Calculated properties

At the r²SCAN molecular dynamics level, a primary knock-on phosphorus atom in gallium phosphide [F$\bar{4}$3m] (PKA bonded to 4 Ga, 144-atom supercell, 0 K, recoil along [0.75 0.4 1], 54° from the direction to a bonded neighbor, impact parameter 1.3 Å relative to the P atom 3.6 Å ahead) shows a max. PKA displacement (E$_{PKA}$ = 17.2 eV) of 5.78 Å, a max. PKA displacement (E$_{PKA}$ = 18.8 eV) of 5.36 Å and a max. PKA displacement (E$_{PKA}$ = 20.6 eV) of 6.79 Å.